Simulation summary

We ran HSE06 on r²SCAN+rVV10 geometries on polar orthorhombic (Pca21) ZrO$_{2}$ with Y on 6.25% of the cation sites and Ta on 6.25% of the cation sites (lattice-matched to the polar phase's (001) plane under 0% biaxial strain, own minimum-energy orientation, cation disorder from a single Zr$_{28}$Y$_{2}$Ta$_{2}$O$_{64}$ SQS) (remark: not checked against measurements) and found that its calculated band gap (counting any defect levels) is 5.27 eV.

We ran HSE06 on r²SCAN+rVV10 geometries on Ca-substituted polar orthorhombic HfO$_{2}$ with Ca on 6.25% of cation sites and 3.12% of the O sites vacant to compensate it ((001) film, biaxial strain ε = -2%, one quasi-random cation arrangement in a Hf$_{30}$Ca$_{2}$O$_{62}$ cell) (remark: not checked against measurements) and found that its calculated band gap (counting any defect levels) is 5.20 eV.

We ran HSE06 on r²SCAN+rVV10 geometries on w-AlN ((0001) film, ε$_{xx}$ = ε$_{yy}$ = -3%) (remark: this method missed its lab check) and found that its calculated band gap is 6.08 eV.

When brookite TiO2 with 1 Al for Ti and 1 P for Ti in 8 formula units (lowest arrangement found, stress-free, space group P1) is calculated with HSE06 on r²SCAN+rVV10 geometries (remark: not checked against measurements; the brookite cell is partly reconstructed; the brookite cell's phonons weren't tested), the calculated band gap is 4.01 eV.

When tetragonal (P42/nmc) ZrO2 with uncompensated vacancies on 3.12% of the O sites (clamped to the polar phase's (001) plane at +2% biaxial strain, in its own lowest orientation, Zr32O62 cell) is calculated with r²SCAN+rVV10 (remark: not checked against measurements; the atoms moved further after the cell was relaxed, which leaves some stress), the calculated band gap (counting any defect levels) is 1.36 eV.

We ran r2SCAN on the tetragonal P42/nmc phase of HfO$_{2}$ with Al (3.12% of cation sites) and Sc (3.12% of cation sites), charge-balanced by vacancies on 1.56% of the O sublattice (fully relaxed Hf$_{30}$AlScO$_{63}$ supercell, one special quasi-random structure) (remark: not checked against measurements; the tetragonal cell is distorted, and is tetragonal only on average) and found that its calculated band gap (counting any defect levels) is 4.86 eV.

We ran HSE06 on r²SCAN+rVV10 geometries on wurtzite GaN with Zn on 4.17% of the cation sites and Zr on 4.17% of the cation sites (stress-free, one quasi-random Ga44Zn2Zr2N48 cell, uniform polarization reversal through the layered hexagonal structure) and found that its calculated band gap (at the transition state) is 2.65 eV.

When hexagonal wurtzite AlN with a cation-site Mg fraction of 2.08% and an anion-site O fraction of 2.08% (fully relaxed Al$_{47}$MgN$_{47}$O supercell, one special quasi-random structure) is calculated with r²SCAN+rVV10 (remark: the same calculation in HSE06 missed its lab check), the calculated band gap (counting any defect levels) is 4.71 eV.

We ran HSE06 on r²SCAN+rVV10 geometries on titanium-doped ZrO$_{2}$ in the polar Pca2_1 phase, Ti on 9.38% of cation sites (zero pressure, single Zr$_{29}$Ti$_{3}$O$_{64}$ SQS realization, uniform (no nucleation or domain walls) switching through the tetragonal phase) and found that its calculated band gap (at the transition state) is 4.82 eV.

When the antipolar Pbca phase of ZrO$_{2}$ with Y substituted on 6.25% of the cation sites and 1.56% of the O sites vacant for charge compensation (lattice-matched to the polar phase's (001) plane under +3% biaxial strain, own minimum-energy orientation, cation disorder from a single Zr$_{30}$Y$_{2}$O$_{63}$ SQS) is calculated with LDA (remark: not checked against measurements), the calculated band gap (counting any defect levels) is 3.36 eV.

When layered hexagonal (held flat) Al0.67Sc0.33N with In on 8.33% of the cation sites (stress-free, one quasi-random Al28Sc16In4N48 cell) is calculated with HSE06 on r²SCAN+rVV10 geometries (remark: this method missed its lab check), the calculated band gap (counting any defect levels) is 2.94 eV.

When Al,Sc-codoped m-ZrO$_{2}$ (P21/c), 3.12% Al and 3.12% Sc per cation site, compensating V_O on 1.56% of O sites (fully relaxed Zr$_{30}$AlScO$_{63}$ supercell, one special quasi-random structure) is calculated with HSE06 (remark: not checked against measurements), the calculated band gap (counting any defect levels) is 5.21 eV.

We ran r2SCAN on t-HfO$_{2}$:In (P42/nmc) with 6.25% In on the cation sublattice and 1.56% charge-compensating V_O on the O sublattice (lattice-matched to the polar phase's (001) plane under -2% biaxial strain, own minimum-energy orientation, cation disorder from a single Hf$_{30}$In$_{2}$O$_{63}$ SQS) (remark: not checked against measurements; the tetragonal cell is distorted, and is tetragonal only on average) and found that its calculated band gap (counting any defect levels) is 4.16 eV.

We ran HSE06 on r²SCAN+rVV10 geometries on wurtzite Ga0.75Sc0.25N with Y on 8.33% of the cation sites (stress-free, one quasi-random Ga32Sc12Y4N48 cell) (remark: this method missed its lab check) and found that its calculated band gap (counting any defect levels) is 3.49 eV.

When In-substituted wurtzite Al$_{0.67}$Sc$_{0.33}$N (4.17% cation-site substitution) (fully relaxed Al$_{30}$Sc$_{16}$In$_{2}$N$_{48}$ supercell, one special quasi-random structure) is calculated with r²SCAN+rVV10 (remark: the same calculation in HSE06 missed its lab check), the calculated band gap (counting any defect levels) is 3.72 eV.

We ran r²SCAN+rVV10 on the 180° domain wall on the (11$\bar{2}$0) plane in wurtzite LiI (polarity boundary, armchair orientation) (remark: not checked against measurements; small changes of the gap are unreliable) and found that its calculated band gap (of a single domain, on the supercell's k-mesh) is 5.04 eV, its calculated band gap (with the walls, on the supercell's k-mesh) is 5.00 eV, its valence band edge relative to a single domain's is 0.04 eV and its conduction band edge relative to a single domain's is 0.00 eV.

We ran PBEsol on Al/Nb co-substituted HfO$_{2}$ (monoclinic, P21/c) with cation fractions of 6.25% and 6.25%, respectively (lattice-matched to the polar phase's (001) plane under +2% biaxial strain, own minimum-energy orientation, cation disorder from a single Hf$_{28}$Al$_{2}$Nb$_{2}$O$_{64}$ SQS) (remark: not checked against measurements) and found that its calculated band gap (counting any defect levels) is 3.05 eV.

When antipolar o-ZrO$_{2}$ (Pbca) with Ge substituted at 6.25% of the cation sites (lattice-matched to the polar phase's (111) plane under +1% biaxial strain, own minimum-energy orientation, cation disorder from a single Zr$_{30}$Ge$_{2}$O$_{64}$ SQS) is calculated with r2SCAN (remark: not checked against measurements), the calculated band gap (counting any defect levels) is 3.73 eV.

When monoclinic (P21/c) ZrO2 with Sc on 12.5% of the cation sites and Nb on 12.5% of the cation sites (stress-free, one quasi-random Zr24Sc4Nb4O64 cell) is calculated with HSE06 (remark: not checked against measurements), the calculated band gap (counting any defect levels) is 4.46 eV.

We ran HSE06 on r²SCAN+rVV10 geometries on anatase-type TiO$_{2}$ with Ti-site co-doping by 2 Ga and 1 Mo per 16 formula units (most stable ordering identified (P$\bar{4}$m2), optimized at zero stress) (remark: not checked against measurements) and found that its calculated band gap is 3.79 eV.

When La-substituted wurtzite AlN (16.7% cation-site substitution) ((0001) thin film, +1% epitaxial strain, one Al$_{40}$La$_{8}$N$_{48}$ SQS supercell, lowest unconstrained path found for ferroelectric switching of 48 f.u.) is calculated with HSE06 on r²SCAN+rVV10 geometries, the calculated band gap (at the transition state) is 3.34 eV.

When W-doped polar orthorhombic (Pca2_1) Hf$_{0.5}$Zr$_{0.5}$O$_{2}$ with W on 12.5% of the cation sites and compensating vacancies on 6.25% of the cation sites (fully relaxed Zr$_{14}$Hf$_{12}$W$_{4}$O$_{64}$ supercell, one special quasi-random structure) is calculated with HSE06 on r²SCAN+rVV10 geometries (remark: not checked against measurements; the polar phase is strongly distorted), the calculated band gap (counting any defect levels) is 3.89 eV.

We ran HSE06 on r²SCAN+rVV10 geometries on Zn-substituted polar orthorhombic ZrO$_{2}$ with Zn on 3.12% of cation sites and 1.56% of the O sites vacant to compensate it ((111) film, biaxial strain ε = -2%, one quasi-random cation arrangement in a Zr$_{31}$ZnO$_{63}$ cell) (remark: not checked against measurements) and found that its calculated band gap (counting any defect levels) is 5.07 eV.

When layered hexagonal (held flat) GaN with Hf on 12.5% of the cation sites and compensating vacancies on 4.17% of the cation sites (stress-free, one quasi-random Ga40Hf6N48 cell) is calculated with r²SCAN+rVV10 (remark: the same calculation in HSE06 missed its lab check), the calculated band gap (counting any defect levels) is 1.92 eV.

When wurtzite GaN with Yb on 16.7% of the cation sites (stress-free, one quasi-random Ga40Yb8N48 cell) is calculated with HSE06 (remark: this method missed its lab check; 4f levels left out), the calculated band gap (counting any defect levels) is 3.16 eV.

When Sc-substituted wurtzite GaN (16.7% cation-site substitution) ((0001) thin film, -2% epitaxial strain, one Ga$_{40}$Sc$_{8}$N$_{48}$ SQS supercell, lowest unconstrained path found for ferroelectric switching of 48 f.u.) is calculated with HSE06 on r²SCAN+rVV10 geometries, the calculated band gap (at the transition state) is 3.41 eV.

We ran PBEsol on B-substituted polar orthorhombic ZrO$_{2}$ with B on 6.25% of cation sites and 1.56% of the O sites vacant to compensate it (fully relaxed Zr$_{30}$B$_{2}$O$_{63}$ supercell, one special quasi-random structure) (remark: not checked against measurements) and found that its calculated band gap (counting any defect levels) is 3.66 eV.

When B1-phase GaN with Ca occupying 8.33% and Zr occupying 8.33% of cation sites (fully relaxed Ga$_{40}$Ca$_{4}$Zr$_{4}$N$_{48}$ supercell, one special quasi-random structure) is calculated with HSE06 on r²SCAN+rVV10 geometries (remark: this method missed its lab check), the calculated band gap (counting any defect levels) is 2.92 eV.

We ran HSE06 on r²SCAN+rVV10 geometries on an α-In$_{2}$Se$_{3}$-type Ga$_{2}$Se$_{3}$ monolayer (relaxed from a polar start, fourfold metal below and sixfold above) (remark: not checked against measurements) and found that its calculated band gap is 1.86 eV.

When anatase-type TiO$_{2}$ with Ti-site co-doping by 2 Y and 1 W per 8 formula units (lowest in energy of the arrangements tried, cell shape and volume relaxed, space group P1) is calculated with HSE06 on r²SCAN+rVV10 geometries (remark: not checked against measurements; the anatase cell is partly reconstructed), the calculated band gap is 3.96 eV.

We ran HSE06 on r²SCAN+rVV10 geometries on rutile TiO2 with 1 Si for Ti in 8 formula units ((110) film at +2% biaxial strain, space group C2) (remark: not checked against measurements; for one orientation of the dopants) and found that its calculated band gap is 3.42 eV.

When a (100) superlattice of rutile TiO2 and SiO2 (1 and 3 cation planes in turn, stress-free, space group P2/m) is calculated with LDA (remark: not checked against measurements), the calculated band gap is 1.16 eV.